With PBEsol, we obtain for the (3 3 -2) surface of MoSi2 (C11b structure, unreconstructed, vicinal to (110), second lowest-energy edge termination in PBEsol at midway chemical potentials, whose least coordinated atom is Si with 5 neighbours, stoichiometric) (remark: not checked against measurements) a work function of 4.41 eV. Calculations on the (331) surface plane of TiN (space group Fm-3m, no. 225) (stepped surface vicinal to Ti-ended (111), unreconstructed, PBEsol ground-state edge termination at mid-range μ, 3-fold coordinated Ti as least-coordinated atom, 0.67 more N atoms per period than bulk and terraces) with LDA on rescaled PBEsol geometries (remark: not checked against measurements) yield a work function of 4.03 eV. When TiN (Fm-3m) is measured, the work function is 3.74 eV (approximate value). With RPBE on rescaled PBEsol geometries, we obtain for the (335) surface of Co (space group Fm-3m) (unreconstructed, vicinal to (111)) (remark: not checked against measurements) a work function of 4.46 eV. In the lab, Co (fcc, Fm-3m) shows a work function of 5 eV.